{"compound": "ScTaRh2Bi2", "space_group": "Pmn21", "method": "DFT-r2SCAN", "electron mass (along c) [m_e]": 0.58, "electron mass (along b) [m_e]": 1.3, "electron mass (along a) [m_e]": 1.4}
{"compound": "NaPbAs", "space_group": "P63mc", "method": "r2SCAN+rVV10", "electron mass (in the ab plane) [m_e]": 0.22, "electron mass (along c) [m_e]": 0.35}
{"compound": "ScNbCo2Sb2", "space_group": "Pmn21", "method": "DFT-r2SCAN", "electron mass (along c) [m_e]": 1.2, "electron mass (along a) [m_e]": 1.7, "electron mass (along b) [m_e]": 2.4}
{"compound": "Cd(NO3)2·4H2O", "space_group": "Fdd2", "method": "r2SCAN+rVV10", "electron mass (along a) [m_e]": 18, "electron mass (along b) [m_e]": 20, "electron mass (along c) [m_e]": 23}
{"compound": "Tl3Mn2SnBr9", "space_group": "P-3m1", "method": "r2SCAN+U+rVV10", "electron mass (in the ab plane) [m_e]": 0.37, "electron mass (along c) [m_e]": 0.35}
{"compound": "metascolecite (CaAl2Si3O10·2H2O)", "method": "DFT-r2SCAN", "electron mass (at 2° from the normal to the ab plane) [m_e]": 0.52, "electron mass (across that direction) [m_e]": 0.53}
{"compound": "Cs2NiH4", "space_group": "I4/mmm", "method": "DFT-r2SCAN", "electron mass (in the ab plane) [m_e]": 0.52, "electron mass (along c) [m_e]": 0.74}
{"compound": "Rb2PoSe4", "space_group": "C2/m", "method": "r2SCAN+rVV10", "electron mass (at 21° from [101]) [m_e]": 0.19, "electron mass (at 20° from [10−1]) [m_e]": 2.0, "electron mass (along b) [m_e]": 6.4}
{"compound": "Sr3Mn2Cu2As4", "space_group": "P-3m1", "method": "DFT-r2SCAN", "electron mass (in the ab plane) [m_e]": 0.73, "electron mass (along c) [m_e]": 18}
{"compound": "BaBeCl4", "space_group": "P21/m", "method": "r2SCAN+rVV10", "electron mass (at 19° from [10−1]) [m_e]": 1.1, "electron mass (along b) [m_e]": 3.1, "electron mass (at 21° from [101]) [m_e]": 4.4}
{"compound": "FeSnF6", "space_group": "P-1", "method": "r2SCAN+U", "electron mass (at 6° from the normal to the ab plane) [m_e]": 0.59, "electron mass (at 14° from the normal to the ac plane) [m_e]": 0.63, "electron mass (at 8° from a) [m_e]": 0.65}
{"compound": "KLa5C2Cl10", "space_group": "P21/c", "method": "r2SCAN+rVV10", "electron mass (along b) [m_e]": 12, "electron mass (at 7° from a) [m_e]": 33}
{"compound": "LiSr2LaTe4", "space_group": "P2/m", "method": "r2SCAN+rVV10", "electron mass (along b) [m_e]": 0.30, "electron mass (along [101]) [m_e]": 0.31, "electron mass (along [10−1]) [m_e]": 3.8}
{"compound": "Cs2KAgO2", "space_group": "Pnnm", "method": "r2SCAN+rVV10", "electron mass (along a) [m_e]": 0.60, "electron mass (along c) [m_e]": 0.70, "electron mass (along b) [m_e]": 0.80}
{"compound": "KCaMoCl6", "space_group": "P-31c", "method": "r2SCAN+U+rVV10", "electron mass (in the ab plane) [m_e]": 16, "electron mass (along c) [m_e]": 38}
{"compound": "K3Sr2PaO6", "space_group": "C2/m", "method": "DFT-r2SCAN", "electron mass (along b) [m_e]": 13, "electron mass (at 2° from the normal to the bc plane) [m_e]": 17, "electron mass (at 2° from c) [m_e]": 19}